DFT results

Task: estimate the Boltzmann equation in r2SCAN result for OSr<sub>2</sub>Te (No. 129).
Answer: proportion of κ<sub>L</sub> due to wave-like phonon tunnelling at 300 K (Boltzmann equation, r2SCAN) 3.63 %, ratio of κ<sub>L</sub> in the most conductive direction to that in the least conductive at 300 K (Boltzmann transport, r²SCAN) 1.47, r2SCAN BTE phonon thermal conductivity κ<sub>ph</sub> in the direction of poorest heat conduction at 300 K 3.01 W/(m·K), average relative linewidth ⟨Γ/ω⟩ at 300 K from the r2SCAN phonon Boltzmann equation 2.11 % and directionally averaged lattice contribution to the thermal conductivity at 300 K (DFT, r2SCAN) 3.96 W/(m·K)

Q: What does DFT-r2SCAN give for GaPr<sub>3</sub>Se<sub>2</sub> (No. 71)?
A: The incompressibility is 66 GPa.